According to r²SCAN+rVV10//rev-vdW-DF2, Cu(hfac)2 adsorbed on Al-terminated θ-CuAl2(001) precovered with 1.1 hfac per nm² (1.83 nm² cell, hfac: hexafluoroacetylacetonate) (remark: the same calculation in rev-vdW-DF2 missed its lab check on clean surfaces; the surface itself rearranges; the layer rearranges into a higher form than its reference, and a lower one may exist) has an adsorption energy, with more negative values meaning stronger binding of -6.24 eV.
At the ωB97M-V//r²SCAN+rVV10 level, Hf(NEtMe)4 adsorbed on 4H-SiC(0001), with one OH on each top Si atom (molecular adsorption, coverage 0.56 nm⁻²) (remark: not checked against measurements; an idealized termination) shows an Ead (negative values indicate attraction to the surface) of -0.88 eV.
According to r²SCAN+rVV10, SiHCl3 adsorbed on bare Ir(111) (coverage 0.98 per nm², intact) (remark: this method missed its lab check; partly dissociated, with a bond stretched by over 18%; at best metastable, as a reacted form is lower in r2SCAN+rVV10) has an Ead (negative values indicate attraction to the surface) of -1.57 eV.
According to HSE06-D3//r²SCAN+rVV10, H2S/Si(100)-(2×1) with NH2 and H on opposite ends of each dimer and every NH2 on the same side of the row (molecular adsorption, coverage 0.85 nm⁻²) (remark: not checked against measurements) has an Ead (negative values indicate attraction to the surface) of -0.39 eV.
At the HSE06-D3//r²SCAN+rVV10 level, SiH2(NMe2)2 adsorbed on fluorinated α-Al2O3(0001), with 15.3 bridging F per nm² (molecular adsorption, coverage 0.73 nm⁻²) (remark: not checked against measurements) shows an Ead (negative values indicate attraction to the surface) of -0.49 eV.
According to RPBE-D3//r²SCAN+rVV10, adsorbed CO2 on the clean p(2×2)-reconstructed Si0.5Ge0.5(100) surface with buckled dimers (molecular adsorption, coverage 0.82 nm⁻²) (remark: the same calculation in r2SCAN+rVV10 missed its lab check; one random arrangement of the alloy) has an Ead (negative values indicate attraction to the surface) of -0.21 eV.
According to optB88-vdW//rev-vdW-DF2, CH2CHC(O)CHCHCCH(ads) on Mo(110) (remark: the same calculation in rev-vdW-DF2 missed its lab check) has an adsorption energy, with more negative values meaning stronger binding of -6.94 eV and a formation energy taking CH4(g), H2O(g) and H2(g) as reference states of 4.45 eV.
At the r²SCAN+rVV10//rev-vdW-DF2 level, AlClI2* on Al/Ir-terminated IrAl(110) (remark: the same calculation in rev-vdW-DF2 missed its lab check) shows an adsorption energy, with more negative values meaning stronger binding of -3.56 eV and a formation energy w.r.t. Al(s) + HCl(g) + HI(g) + H2(g) of -6.48 eV.
According to optB88-vdW//rev-vdW-DF2, CH3CH2I(ads) on Ru(0001) (remark: the same calculation in rev-vdW-DF2 missed its lab check) has an adsorption energy, with more negative values meaning stronger binding of -1.40 eV and a formation energy taking CH4(g), HI(g) and H2(g) as reference states of -0.19 eV.
At the ωB97M-V//r²SCAN+rVV10 level, WF6 adsorbed on amine-functionalized monoclinic HfO2(001) with bridging NH2 and bridging OH at 3.8 and 3.8 per nm², respectively (molecular adsorption, coverage 0.95 nm⁻²) (remark: not checked against measurements; the surface is metastable, as it has a lower form; at best metastable, as a reacted form is lower in r2SCAN+rVV10) shows an Ead (negative values indicate attraction to the surface) of -1.42 eV.
According to vdW-DF2, SiMe2Cl2 adsorbed on bare Rh(111) (coverage 1.01 per nm², intact) (remark: the same calculation in r2SCAN+rVV10 missed its lab check; at best metastable, as a reacted form is lower in r2SCAN+rVV10) has an Ead (negative values indicate attraction to the surface) of -0.49 eV.
According to r²SCAN+rVV10//rev-vdW-DF2, C2H4 adsorbed on Si-terminated ZrSi2(021) (axes c < a < b) (remark: the same calculation in rev-vdW-DF2 missed its lab check) has an adsorption energy, with more negative values meaning stronger binding of -1.45 eV and a ΔE_form (ref. CH4(g) and H2(g)) of 1.16 eV.